Computed values

We ran transition-state theory on HSE06-D3(BJ)//r²SCAN+rVV10 on Co(CO)3(NO) adsorbed on a full inhibitor layer of (dimethylamino)trimethylsilane (bound by SiMe3(NMe2) + H* → SiC3H9* + C2H7N; 2.8 per nm²) on amorphous SiO2 with 4.1 OH per nm² (1.45 nm² cell, gas at 10 Pa) (remark: not checked against measurements; its electronic state is in doubt; one patch of a glass that a learned potential made; the slab has a lower form; with estimated vibrations) and found that its log10 of the equilibrium fractional coverage by the intact molecule at 250 °C, ignoring reactions is -9.0.
When (cyclopentadienyl)tris(dimethylamido)hafnium adsorbed on a full inhibitor layer of butyltrihydroxysilane (bound by Si(nBu)(OH)3 → SiC4H11O3* + ½ H2; 5.1 per nm²) on clean Ru(0001) surface (surface cell area 1.57 nm², p = 10 Pa) is calculated with transition-state theory on r²SCAN+rVV10 (remark: not checked against measurements; with estimated vibrations), the log10 of the equilibrium fractional coverage by the intact molecule at 250 °C, ignoring reactions is -9.3.